HSE06 at r²SCAN's lattice gives B on Si's site next to a vacancy of C in 4H-SiC (space group P63mc) (4H polytype, charge 0, Cs symmetry, local vibrational mode: the 2nd highest of 2, mostly of atoms other than the defect's B, in a phonon gap) (remark: its lab check passed, but had no case like this) a harmonic frequency of 711 cm^-1.
PW6B95-D3(BJ)//ωB97X-D3(BJ) gives the insertion reaction TiBr4 + GeH2 → Ti(GeH2Br)Br3 in the gas phase (remark: the same calculation in ωB97M-V missed its lab check on transition metals' reaction enthalpies; the bond is only partly broken in the product) a ΔrH(298 K) of -111.5 kJ mol⁻¹.
r2SCAN gives an O atom (bonded to 1 Ga and 3 Zn; 3.59 Å from the defect) at interstitial H (charge -1; as H on metal; nearest metals Ga at 1.5 Å, Ga at 2.6 Å, Zn at 2.9 Å, Zn at 3.0 Å and Ga at 3.1 Å) in amorphous Ga-Zn oxide (Ga:Zn = 1:2) (remark: not checked against measurements; a learned potential made the glass; usually not the lowest form at this charge; includes a lasting rearrangement of the glass; without the cell's charged background, about 0.2 eV higher per unit of positive charge; with the core hole its sign may differ) an initial-state ΔBE(O 1s) vs. the O mean in the defect-free film of 0.38 eV and an initial-state chemical shift of the O 1s XPS binding energy from the same atom's defect-free value of -0.02 eV.
r²SCAN+rVV10//rev-vdW-DF2 gives the reaction vtms* → Si(CH3)2(CHCH2)* + CH3* on Al/Cu-terminated η2-CuAl(001) (axes b < c < a) (vtms: vinyltrimethylsilane, SiC5H12) (remark: not checked against measurements) a reaction energy E_rxn, non-interacting separate adsorbates of -0.08 eV.
r²SCAN with half a core hole gives an O atom (neighbours In at 2.04 Å (which has 6 O), In at 2.07 Å (5 O), In at 2.18 Å (6 O)) in amorphous mixed oxide of indium, gallium and zinc in the atomic proportions 4:1:1 (undefected host, quenched structure no. 6, broadening width 1 eV, energies corrected to reproduce the experimental peak in ZnO) (remark: not checked against measurements; a learned potential made the glass) an O K-edge σ_abs at peak 1 of 2 of 1.30 Mb and an O K-edge XAS peak cross-section (peak 2 of 2) of 0.99 Mb.
r²SCAN on r²SCAN+rVV10 geometries gives a surface O atom (bonded to H and Zr, and to Al of the adsorbate; 0.4 Å above the adsorbate-free surface's top heavy atom) beside intact adsorbed AlMe2(OiPr) on hydroxylated monoclinic ZrO2(-111), with 4.5 bridging OH per nm² (coverage 0.75 per nm²) (remark: a bond of the surface opens) a ground-state Bader charge of O of -1.40 e and a Bader charge on core-ionised O, counting the hole's positive charge of -0.91 e.
PBEsol gives the band of the O-H stretch of weakly hydrogen-bonded OH bonded to two Hf (the higher in wavenumber of 2 such; one mode per cell) at the reacting site before the step O-HfCl3* + H2O → O-HfCl2(OH)* + HCl (earlier: HfCl4 binds at O-H and loses Cl as HCl) on amorphous HfO2 with 6.7 OH per nm² (1.2 nm² cell) (remark: such values missed their lab check in r2SCAN+rVV10; one small patch, and a learned potential made the glass) a harmonic vibrational frequency of 3612 cm^-1.
HISS predicts that a C_Al center in corundum (aluminium oxide) (total magnetization (μB): 1 for q = +2, 0 for q = +1) has a ΔQ (+2/+1) of 1.66 amu^½ Å and a largest atom displacement on changing charge state, +2/+1 of 0.18 Å.
harmonic transition-state theory on RPBE//rev-vdW-DF2 predicts that the reaction Ni(CH3N(CH3)CH2CHN(CH3)CH3)* → Ni* + CH3N(CH3)CH2CHN(CH3)CH3* on Ni(111) has a decadic logarithm of the forward rate coefficient in s⁻¹ at 200 °C of -4.3, a decadic logarithm of the forward rate coefficient in s⁻¹ at 300 °C of -1.6, a decadic logarithm of the forward rate coefficient in s⁻¹ at 400 °C of 0.3 and a log10 of the backward rate constant in site⁻¹ s⁻¹ at 300 °C and unit coverages of 9.4.
r2SCAN gives an In atom (neighbours O at 2.01, 2.05, 2.09, 2.18 and 2.37 Å; nearest metal Ga at 3.20 Å; 2.63 Å from the defect) at interstitial H (charge +1; as a hydroxyl; nearest metals Ga at 2.4 Å, Zn at 2.5 Å, In at 2.6 Å, In at 2.8 Å and Zn at 3.4 Å) in amorphous mixed oxide of indium, gallium and zinc in the atomic proportions 1:4:1 (remark: such values missed their lab check, which had only other elements; a learned potential made the glass; the sign means little, as η is near 1) a QCC C_Q for In-115 of -200 MHz and an electric field gradient asymmetry parameter of 0.96.
harmonic transition-state theory on rev-vdW-DF2 predicts that the dissociation of adsorbed HCOOH into adsorbed HCOO and H on Mo(321) with 1.2 preadsorbed ethylbenzene molecules per nm² (1.67 nm² cell, PhEt: ethylbenzene) (remark: this method missed its lab check on clean surfaces' barriers; any barrier to entering the layer is left out) has a common logarithm of the reaction probability per surface collision from the gas phase at 300 °C, layer blocking not included of 0.0.
HSE06 at r²SCAN's lattice predicts that Si on Hf's site next to Si on Hf's site in HfSiO4 (space group I41/amd) (charge +2, C1 symmetry, local vibrational mode: the 2nd highest of 4 found about its light atoms, in a phonon gap) (remark: its lab check passed, but had no case like this; further local modes may be missing) has a harmonic frequency of 755 cm^-1.
r2SCAN predicts that cadmium selenide (CdSe) (space group F-43m) (stretched along [111], otherwise unconstrained) (remark: this method missed its lab check) has an ideal strength in tension (first peak of the true stress vs. strain curve) of 8.64 GPa and a normalised ideal strength σid/E of 0.145.
r²SCAN ΔSCF on r²SCAN+rVV10 geometries gives a C atom (bonded to 3 H and C; one of 3 alike) of intact adsorbed GaEt3 on bare AlN(10-10) (coverage 1.08 per nm²) (remark: not checked against measurements; at best metastable, as a reacted form is lower) a C 1s core-level shift (CLS) referenced to the C atom with 3 H and one C as neighbors in an isolated GaEt3 molecule of -0.17 eV, an initial-state part of the C 1s shift (relative to C bonded to 3 H and C in gaseous GaEt3) of 1.32 eV and a final-state contribution to the C 1s core-level binding-energy shift relative to C bonded to 3 H and C in gas-phase GaEt3 of -1.49 eV.
HSE06 predicts that the K_i-C_Si complex in α-quartz silicon dioxide (energetically preferred configuration in each charge state) (remark: depends on the cell's size; not checked against measurements) has a relaxation volume in charge state +1 with the Fermi level at the valence band maximum of -18.2 Å3, a relaxation volume ΔV_rel of the +1 charge state, Fermi energy at the conduction band edge of -1.4 Å3, a rate of change of the formation energy with equibiaxial tensile strain in (001), charge +1, Fermi level at the top of the valence band of 31 meV/%, a strain derivative of the defect formation energy for uniaxial stress along [100] (tensile strain positive), charge state +1, EF at the VBM, minimum over defect orientations of -25 meV/% and an upper limit over orientations of the formation energy vs. tensile strain slope, uniaxial stress along [100], charge +1, Fermi energy at the valence band edge of 45 meV/%.
RPBE//r²SCAN+rVV10 predicts that the ligand transfer F* + In(CH3)3 → CH3* + InF(CH3)2, which hands CH3 to a top Al atom (originally bonded to 5 F) on alpha-AlF3 (01-12), 5-fold coordinated site (1.92 nm^2 surface supercell) (remark: r2SCAN+rVV10 missed its lab check on barriers; a lower path may exist) has an activation energy Ea, referenced to the adsorbed state of 0.83 eV, an energy of the TS referenced to the separated reactants of 0.27 eV, a barrier for the reverse step, starting from the adsorbed products of -0.03 eV and an overall energy barrier, desorption included (largest energy rise from any state to any later state) of 2.06 eV.
PBEsol gives Au hopping between interstitial positions in c-boron nitride (path: the lowest for long-range travel, charge -1) (remark: not checked against measurements) an Em of 5.24 eV, a ΔVm (> 0 if the migration barrier rises under compression) of 2.6 Å3, a dE_m/dε for in-plane biaxial strain, (001) plane (ε > 0 in tension, min. over orientations) of -205 meV/%, a strain derivative of the migration barrier for biaxial strain in the (001) plane (tensile positive), maximum over orientations of 29 meV/%, a lower limit over orientations of the slope of hopping barrier versus tensile strain, uniaxial loading along [110] of -235 meV/% and a maximum strain derivative of the migration barrier over orientations, uniaxial stress along [110] (tensile strain positive) of 61 meV/%.
PBEsol gives Al diffusion along the Σ3(112)[1-10] symmetric tilt GB in fcc Ir (remark: the same calculation in r2SCAN missed its lab check) a segregation energy relative to the most stable site in bulk Ir (negative = favourable) of -0.09 eV.
r²SCAN ΔSCF on r²SCAN+rVV10 geometries gives a surface W atom (bonded to 10 W, and to 2 C and Ru of the adsorbate; 0.1 Å below the adsorbate-free surface's top heavy atom; one of 2 alike) beside intact adsorbed tricarbonyl(1,3-cyclohexadiene)ruthenium on bare W(110) (coverage 0.88 per nm²) (remark: its lab check passed, but had no case like this; partly dissociated, with a bond stretched by over 18%) a binding energy of the W 4f7/2 photoemission line (zero at the Fermi level, calibrated using one measured line) of 31.18 eV, a W 4f7/2 core-level shift with respect to the substrate line of -0.21 eV, an initial-state contribution to the W 4f7/2 core-level shift relative to the substrate peak of -0.15 eV and a final-state term of ΔEB(W 4f7/2) relative to the substrate peak of -0.06 eV.
r²SCAN molecular dynamics predicts that one impact of a neutral 25 eV Xe atom on monolayer WSe2 (normal-incidence trajectory aimed 0.1 Å off the highest W, 1.84 Å from one top-layer Se and 1.87 Å from another, slab at 0 K, depths from the highest host atom, positive downward) (remark: one trajectory, not a mean) has a depth z of the projectile 1.3 fs into the simulation of -3.82 Å, a depth z of the projectile 11.6 fs into the simulation of -3.20 Å, a depth z of the projectile 22.3 fs into the simulation of -2.55 Å, a depth z of the projectile 33.5 fs into the simulation of -1.90 Å, a depth z of the projectile 46.2 fs into the simulation of -1.27 Å and a depth z of the projectile 52.7 fs into the simulation of -1.02 Å.
HSE06 gives a Cd_Ba center in tetragonal perovskite barium titanium oxide (remark: the perfect host is probably unstable at 0 K) a Cd–O nearest-neighbour bond length for charge +2 of 2.32 Å, a Cd off-site displacement, q = +2 of 0.54 Å, a Cd–O nearest-neighbour bond length for charge 0 of 2.29 Å and a Cd off-site displacement, q = 0 of 0.65 Å.
r²SCAN+rVV10//rev-vdW-DF2 predicts that Rh(CO)4 on Rh(111) with 6.0 preadsorbed CO per nm² (cell cross-section 1.01 nm^2) (remark: the same calculation in rev-vdW-DF2 missed its lab check on clean surfaces; a ligand is bound by another atom than usual; the layer rearranges into a higher form than its reference, and a lower one may exist; the slab's lower magnetic state isn't used) has a formation energy relative to Rh(s), CH4(g), H2O(g) and H2(g) of 5.69 eV and an E_ads − E_ads(clean surface), positive if weaker of 0.55 eV.
r2SCAN predicts that a Si vacancy near the interface of Hf0.5Zr0.5O2/SiO2 on Si (001) (4-fold Si-coordinated site in Si, 1.7 Å away from interface 1, where the upper Si(001) face meets SiO2) (remark: one site in one model; one charge is only metastable; a nearby site is lower; a lower state of another sort isn't counted; the defect moves or rebonds away from this site; includes a wider rearrangement of the stack; the same calculation in HSE06 missed its lab check) has a defect level (+1/0) above EV of silicon of -0.41 eV.
PBEsol predicts that GaN in the flat-layer P6_3/mmc-type hexagonal structure (planarity imposed), with Be on 16.7% and Zr on 16.7% of cation sites (stress-free, Ga32Be8Zr8N48 SQS supercell, one configuration) (remark: not checked against measurements) has a relative energy with respect to the wurtzite phase of 272.8 meV per formula unit.
r²SCAN on HSE06 geometries predicts that Li on Ga's site next to Si on Ga's site in beta-Ga2O3 (space group C2/m) (charge +1, spin 1, on the Ga site with 4 O at a mean 1.84 Å and the Ga site with 4 O at a mean 1.84 Å, about C1 symmetry, nucleus: Si with 4 O at 1.61 to 1.67 Å, part of the defect, 3.52 Å from the atom with the most spin) (remark: the isotropic part lacks core polarization) has an A_iso(²⁹Si) of 0.18 MHz and a silicon-29 dipolar hyperfine coupling constant (A∥ − A_iso)/2 of -0.18 MHz.
HSE06 (partly with r²SCAN force constants) + T-matrix and Boltzmann transport gives Sr on Ga's site in ZnInGaO4 (space group R3m) (ordered model, charge -1, no free-carrier scattering, averaged over directions) (remark: the same calculation in r2SCAN missed its lab check on dopants that give free carriers; the defect's scattering is probably a little low; the real, disordered material conducts heat much less well) a κph (T = 300 K, n_def = 1 × 10¹⁷ cm⁻³) of 24.6 W/mK, a lattice thermal conductivity κL (300 K, 1e18 defects/cm³) of 24.5 W/mK, a lattice thermal conductivity at 300 K for a defect concentration of 1 × 10¹⁹ cm⁻³ of 23.4 W/mK, a κL at 300 K with 1 × 10²⁰ defects/cm³ of 19.1 W/mK and a kL (300 K, defect conc. 1e21 cm⁻³) of 11.3 W/mK.
HSE06-D3(BJ)//r²SCAN+rVV10 predicts that the reaction Si-H* + Al2Me6 → Si-Al2Me5* + CH4 (ligand exchange on a hydrogen-ended surface) on H-terminated Si(100)-(2×1) with one H per dimer atom (slab area 1.18 nm² per cell) (remark: its k-points omit Γ, so the gap may be too wide) has an E_LUMO − E_vac of the slab after reaction, with any gaseous byproduct removed of -3.06 eV.
HSE06 gives a Pd_Ti center in antiferrodistortive strontium titanium oxide (charge -1, spin 1/2, about C1 symmetry, nucleus: O with 1 Ti at 1.93 Å, 1 Pd at 2.00 Å and 4 Sr at 2.65 to 2.83 Å, 2.0 Å from the atom with the most spin) (remark: some of the distortion may be the host's own) an a_iso(¹⁷O) of -19.9 MHz, an anisotropic ¹⁷O hyperfine coupling constant b (A∥ = a + 2b) of -3.78 MHz, a ¹⁷O nuclear quadrupole coupling e²Qq/h of -5.86 MHz, an asymmetry parameter η of 0.02, a spin density integrated over the atom's Voronoi cell of 0.019 electrons and an integrated s spin density inside the atomic PAW sphere of 0.002 electrons.
r2SCAN predicts that an extra Hf atom in amorphous ZrB2 (relaxed from the largest voids, mean over sites) (remark: this method missed its lab check; a learned potential made the glass; other atoms move most in some hops; the glass settled further at some sites; single hops understate the barrier to diffusion) has a lowest hopping barrier (single jump) of 4.05 eV and a dissolution energy at the saddle point of the lowest-barrier hop, relative to bulk Hf of 4.07 eV.
r²SCAN+rVV10 gives Ge(110) terminated with 1 ML H (one per top Ge atom) and loaded with 4.4 HF/nm² (1.36 nm^2 surface supercell) (remark: a rebuilt layer, which a real surface needn't reach; this method missed its lab check on level shifts) a VBM of the upper half of the slab vs. vacuum of -5.01 eV and a conduction band minimum of the slab's upper half relative to vacuum of -3.80 eV.
detailed balance with unit sticking on optB88-vdW//rev-vdW-DF2 gives BH3 on Pt(111) (remark: the same calculation in rev-vdW-DF2 missed its lab check on binding energies) a log10(k_des/s⁻¹) at 200 °C of -5.9, a log10(k_des/s⁻¹) at 300 °C of -2.0 and a log10(k_des/s⁻¹) at 400 °C of 0.8.
r²SCAN+rVV10 gives an O atom (bonded to H and C, and to Zn of the surface; donating an H bond to O) of intact adsorbed HCOOH on hydroxylated (0001) surface of wurtzite ZnO with 5.6 bridging OH groups per nm² (surface coverage 0.92 nm⁻²) (remark: the slab has an unscreened polarization field; at best metastable, as a reacted form is lower; a bond of the surface opens) an O-H bond distance of 1.00 Å, an O-C bond distance of 1.48 Å, an interatomic distance of the O-Zn bond (adsorbate to substrate) of 2.05 Å, a H···acceptor distance of the hydrogen bond donated to O of 1.67 Å and a height along the surface normal, measured from the adsorbate-free slab's topmost heavy atom of 0.6 Å.